## KGd(CO$_{3}$)$_{2}$(10-13) slab in P3m1, #156
r2SCAN meta-GGA results
remark: perhaps lowered by a distortion
surface energy: 0.27 J/m²